{"formula": "bulk Ge (Fd-3m) containing Sb_Ge defects at a site fraction of 1.85% (8.1×10²⁰ cm⁻³)", "case": "ordered neutral dopants, r2SCAN lattice parameters of the pristine host, site symmetry -43m", "xc": "r²SCAN", "remark": "not checked against measurements", "average distance from Sb to its nearest neighbors [Å]": 2.624, "displacement of the Sb atom from its ideal lattice site [Å]": 0.00, "average distance from the original host atom to its nearest neighbors before substitution [Å]": 2.458}